When a free-standing 2D crystal of Sn3GeS2Se6 is calculated with HSE06 (remark: doubtful), the E_vac − E_VBM is 6.41 eV.
We ran PW91 on the (110) surface of Heusler TiCo2Mn in Fm-3m (4.1 Å film) (remark: doubtful) and found that its net magnetic moment μ is 1.02 μ_B/atom.
When the (0001) surface of 4H diamond (C) in P63/mmc (12.4 Å film, hydrogen-capped) is calculated with HSEsol, the theoretical minimum direct band gap is 3.206 eV. In the lab, bulk C (diamond, Fd-3m) shows a smallest direct gap of 7.3 eV.
We ran r²SCAN on Mn_Cr in C15 NbCr2 in Fd-3m, no. 227 (1 of 16 replaced) (remark: doubtful) and found that its DOS within ~0.4 eV of EF is 0.980 states/eV per atom.
We ran GGA-PBE on the NbMnP (010) surface in Pnma, no. 62 (7.2 Å slab) and found that its surface energy per unit area is 2.44 J/m².
We ran HSE06@PBE on InAlO3 in P63/mmc, no. 194 and found that its theoretical minimum direct band gap is 4.331 eV.
We ran GGA-PBEsol on a neutral Si vacancy in FeB-type LaSi in Pnma (32-atom cell, Si-rich) and found that its defect formation enthalpy ΔHf is 2.32 eV.
When the ordered CoGe0.4Si0.6 (100) surface in C2/m, no. 12 (6.0 Å slab) is calculated with PET-OMat-S (machine-learned potential), the surface energy per unit area is 0.54 J/m².